Simulation summary

Compound  Symmetry  System  Theory  Remark  Result
BBB adsorbed on the Rh (211) facet  -  -  rev-vdW-DF2  the surface itself rearranges; some starts fell apart, so it may be short-lived  q_ads (Bader) 0.68 e; Δφ on adsorption at 1.07 nm² per adsorbate -0.23 eV; highest adsorbate normal-mode frequency (harmonic approximation) 851 cm⁻¹
a Si dangling bond (backed by two Si and one Ge) near the interface of SiO2 on Si0.75Ge0.25(110) strained to Si  -  0.9 Å into the Si0.75Ge0.25 from interface 2  r2SCAN  one site in one model; the same calculation in HSE06 failed its lab check on Si and SiC  effective electron correlation energy, U_eff, of the defect in charge state 0 0.89 eV
wurtzite CoO(0001) with 5.7 bridging OH per nm² (a model of cobalt's native oxide)  -  MoO2Cl2 adsorbed on a full inhibitor layer of acetic acid (bound by AcOH + OH* → C2H3O2* + H2O; 5.7 per nm²), 1.40 nm² cell  r2SCAN+rVV10  its electronic state is in doubt  d_min(O_molecule–H_inhibitor) 2.48 Å; precursor Mo height relative to the top of the undisturbed layer (highest heavy atom) 3.0 Å; net QTAIM (Bader) charge of the adsorbed species -0.18 e
dried amorphous SiO2 surface exposing strained Si sites (free OH density 1.4 nm⁻²)  -  inhibitor layer of butanethiol (bound by BuSH → C4H9S* + H*, opening a bond of the surface), 1.45 nm² periodic slab model  rev-vdW-DF2//r2SCAN+rVV10  r2SCAN+rVV10 missed its lab check on layers' densities and losses; one more molecule would fit; one patch of a glass that a learned potential made; sensitive to the site; the slab has a lower form  differential adsorption reaction energy per molecule, 0 → 0.7 molecules/nm² (negative = exothermic) -2.45 eV; differential adsorption reaction energy per molecule, 0.7 → 1.4 molecules/nm² (negative = exothermic) -1.15 eV
bare Mo(110) slab  -  tricarbonyl(trimethylenemethane)ruthenium adsorbed on a full inhibitor layer of trimethoxy(propyl)silane (bound by Si(nPr)(OMe)3 → SiC5H13O2* + CH2O* + ½ H2; 2.0 per nm²), less one molecule per cell,, 1.54 nm² periodic slab model  transition-state theory on optB88-vdW//r2SCAN+rVV10  not checked against measurements; the adsorbed molecule has taken so much charge that it has all but reacted; with estimated vibrations  Arrhenius activation energy E_a,des for desorption of the intact molecule, T = 250 °C 4.86 eV; log10 k_des (k_des in s⁻¹) for desorption of the intact molecule at 150 °C -38.1; log10 k_des (k_des in s⁻¹) for desorption of the intact molecule at 250 °C -27.0; log10 k_des (k_des in s⁻¹) for desorption of the intact molecule at 350 °C -19.5
anosovite-type Ta3N5  -  tantalum-site tungsten (W_Ta), 8f Wyckoff site, 6 N neighbours at a mean 2.09 Å, Δμ_W = 0 eV, Δμ_Ta = -1.68 eV  r2SCAN with HSE06 band edges  the defect may not keep this charge in a larger cell; not checked against measurements  defect formation energy of the -3 charge state for E_F at the valence band edge 8.78 eV
amorphous In-Ga-Zn oxide (In:Ga:Zn = 10:1:1)  -  O atom (neighbours Ga at 1.90 Å (which has 4 O), In at 2.09 Å (5 O), In at 2.29 Å (6 O), In at 2.29 Å (4 O); 2.69 Å from the defect) at an O vacancy (charge 0; the missing O was bonded to 3 In; nearest metals In at 2.0 Å, In at 2.1 Å, In at 2.3 Å, In at 2.9 Å and Zn at 3.2 Å)  r2SCAN  not checked against measurements; a learned potential made the glass; it may ionize in a larger cell; with the core hole its sign may differ  initial-state contribution to the O 1s binding energy shift from the average over O atoms in the defect-free film 0.76 eV; initial-state O 1s core-level binding energy shift relative to the same atom in the defect-free structure 0.29 eV
gaseous TaBr  -  name: tantalum monobromide  B2GP-PLYP-D3(BJ)//ωB97X-D3(BJ)  the singlet is spin-contaminated, so the true gap is probably about twice this; a ground state's spin is unsure; spin-contaminated  E_el(S = 0) − E_el(S = 1) 0.26 eV
rs-GaN with 4.17 cation% Zn and 4.17 cation% Ti  -  no applied stress, one SQS realization with cell contents Ga44Zn2Ti2N48  r2SCAN+rVV10  this method missed its lab check  energy above the wurtzite phase 812.4 meV per formula unit
(2×2) phase of fcc-site O on Ir(111) at 1/4 ML coverage  -  F atom (bonded to Ir of the surface) of reacted CF (split into CO (with O from the slab, on Ir) and F (on Ir)), surface coverage 0.98 nm⁻²  RPBE ΔSCF on r2SCAN+rVV10 geometries  its lab check passed, but had no case like this; other products may be lower  binding energy of the F 1s photoemission line (zero at the Fermi level, calibrated using one measured line) 681.88 eV
monoclinic ZrO2  -  fluorine-vacancy pair (F_O–Va_O), ground-state structure at each charge state q  r2SCAN  not checked against measurements  lowest eigenvalue of the elastic dipole tensor in charge state +1, with the Fermi level at the VBM (positive for lattice expansion) -4.3 eV; intermediate principal value of the elastic dipole tensor (positive = expansive) for charge state +1, Fermi level at the VBM 0.2 eV; largest principal value of the elastic dipole tensor in charge state +1 with the Fermi level at the VBM (positive for lattice expansion) 2.5 eV
cubic BN  -  nitrogen-site hydrogen (H_N), charge state +1, 1 unpaired electron, free-carrier scattering neglected  HSE06 (partly with r2SCAN force constants) + T-matrix and Boltzmann transport  the same calculation in r2SCAN missed its lab check on dopants that give free carriers; the defect's scattering is probably a little low; leaves out scattering by the defect's spin or reorientation; from a small supercell, whose images affect the defect strongly  defect concentration for a 10% reduction in lattice thermal conductivity at 300 K 2.1e+18 cm⁻³; defect concentration for a 50% reduction in lattice thermal conductivity at 300 K 3.5e+19 cm⁻³
a-Si3N4 surface bearing 4.3 NH2 groups and 4.3 NH groups per nm²  -  reaction [CH3O3S]* + MoCl5 → Cl* + [CH3O3S]MoCl4 at a full inhibitor layer of methanesulfonic acid (bound by MeSO3H + NH2* → CH3SO3* + NH3; 3.4 per nm²), less one molecule per cell,, 1.16 nm² supercell, gas pressure 10 Pa  transition-state theory on optB88-vdW//r2SCAN+rVV10  not checked against measurements; from a constrained structure, not a true saddle; its edge-sharing tetrahedra may be unusually reactive; one patch of a glass that a learned potential made; the slab has a lower form; with estimated vibrations  log10 of the net rate per site in s⁻¹ at 250 °C, ignoring competing reactions -18.8; log10 of the net rate per site in s⁻¹ at 400 °C, ignoring competing reactions -15.1; log10 of the net rate per site in s⁻¹ at 550 °C, ignoring competing reactions -12.7
gas-phase dissociation GaH2Me → GaHMe + H  -  -  ωB97M-V//ωB97X-D3(BJ)  not checked against measurements  bond dissociation energy D_0 3.41 eV
a free-standing (-201) film of 6 cation layers cut from β (C2/m) Ga2O3  -  indexed on a 12.2 × 3.0 × 5.8 Å cell, 2×1 cell, with 2 NH3 taken up on each face per 45 Å² cell  LDA on r2SCAN+rVV10 geometries  not checked against measurements; sensitive to the arrangement of H  size of the vacuum-level shift from one face to the other 0.01 eV
InGaZnO4 (amorphous)  -  Ga atom (bonded to 4 O; 3.39 Å from the defect) at an O vacancy holding two H (charge 0; as two H on metals; the missing O was bonded to 3 In and 1 Zn; nearest metals In at 1.8 Å, Zn at 2.0 Å, In at 2.2 Å, In at 2.6 Å and Ga at 3.5 Å)  r2SCAN  not checked against measurements; a learned potential made the glass; includes a lasting rearrangement of the glass; with the core hole its sign may differ  initial-state contribution to the Ga 1s binding energy shift from the average over Ga atoms in the defect-free film -0.33 eV; initial-state Ga 1s core-level binding energy shift relative to the same atom in the defect-free structure 0.09 eV
In-Zn-O in the amorphous phase (In:Zn at. ratio 1:1)  -  Zn atom (neighbours O at 1.96, 1.97 and 2.14 Å; H at 1.63 Å; nearest metal Zn at 2.90 Å; 1.63 Å from the defect) at interstitial H (charge -1; as H on metal; nearest metals Zn at 1.6 Å, Zn at 1.8 Å, In at 2.6 Å, In at 2.8 Å and Zn at 3.2 Å)  HSE06 on r2SCAN geometries  such values missed their lab check; a learned potential made the glass; usually not the lowest form at this charge; includes a lasting rearrangement of the glass  zinc-67 quadrupolar coupling C_Q 23.1 MHz; asymmetry parameter of the nuclear quadrupole interaction 0.30
B2 LuMg  -  r2SCAN-optimized geometry  HSE06  -  product of bulk resistivity and electron mean free path, ρ₀λ, for constant mean free path 11.5 ×10⁻¹⁶ Ω m²
polar orthorhombic (Pca21) HfO2 with Mo on 6.25% of the cation sites and compensating vacancies on 3.12% of the cation sites  -  stress-free, one quasi-random Hf29Mo2O64 cell, single domain, axis 1 the long one and 3 along the polarization as counted from fluorite  LDA  not checked against measurements  stiffness tensor element c44 89 GPa; stiffness tensor element c55 94 GPa; stiffness tensor element c66 131 GPa
the aqueous cleavage of the Si-O bond of SiF3-OSiH3 (a cluster model of SiO2) by water (helped by NH3)  -  3 further explicit waters, etchant at 1 mol/L, associative path  r2SCAN-D4/SMD//B3LYP-D4  this method missed its lab check; in ωB97M-V/SMD it lies below a neighboring minimum, so is no barrier from that side  TS2 free energy vs. free reactants (2 H transfers, 25 °C) -10.7 kJ mol⁻¹; free energy of TS5 (Si-O bond breaking) at 25 °C with respect to the separated reactants -3.5 kJ mol⁻¹
GaN  -  beryllium–vacancy pair moving on the gallium sublattice, path: the lowest for long-range travel within one plane, charge -4  HSE06  the pair may not be bound; a rival form or path lies close; not checked against measurements  lowest eigenvalue of the saddle-point elastic dipole tensor relative to the orientation-averaged ground state (positive for lattice expansion) 3.4 eV; intermediate principal value of the saddle-point elastic dipole tensor relative to the orientation-averaged ground state (positive = expansive) 8.1 eV; largest eigenvalue of ΔP_ij = P_ij(saddle) − ⟨P_ij(ground state)⟩ averaged over orientations (positive for lattice expansion) 11.1 eV
amorphous In-Ga-Zn oxide (In:Ga:Zn = 1:4:1)  -  In atom (neighbours O at 2.01, 2.11, 2.11, 2.14 and 2.24 Å; nearest metal Zn at 3.17 Å; 2.41 Å from the defect) at interstitial H (charge +1; as a hydroxyl; nearest metals In at 2.4 Å, Ga at 2.5 Å, Ga at 2.6 Å, Ga at 2.8 Å and Ga at 3.0 Å)  r2SCAN  not checked against measurements; a learned potential made the glass; without the cell's charged background, about 0.2 eV higher per unit of positive charge; with the core hole its sign may differ  initial-state contribution to the In 1s binding energy shift from the average over In atoms in the defect-free film 0.21 eV; initial-state In 1s core-level binding energy shift relative to the same atom in the defect-free structure 0.52 eV
amorphous In-Ga-Zn oxide (In:Ga:Zn = 4:2:3)  -  Ga atom (neighbours O at 1.81, 1.82, 1.85 and 1.89 Å; nearest metal Ga at 2.99 Å; 2.25 Å from the defect) at interstitial H (charge 0; as H on metal; nearest metals In at 2.0 Å, In at 2.2 Å, Ga at 2.3 Å, In at 2.5 Å and In at 3.3 Å)  r2SCAN  a learned potential made the glass; this method's Ga and In couplings were 30 to 70% too small in two measured radicals; the isotropic part lacks core polarization; this form is never the stable one in HSE06  isotropic hyperfine parameter for ⁶⁹Ga -40.1 MHz; smallest-magnitude principal value of the ⁶⁹Ga hyperfine tensor -38.3 MHz; ⁶⁹Ga hyperfine tensor eigenvalue of second-largest magnitude -40.1 MHz; largest-magnitude principal value of the ⁶⁹Ga hyperfine tensor -41.9 MHz
Sc5Si3  P63/mcm  -  rev-vdW-DF2  -  top of the phonon spectrum, neglecting LO/TO splitting 346 cm⁻¹; zero-point energy 0.040 eV/atom; molar vibrational entropy at 298 K (per mole of formula units) 214.0 J/(mol K)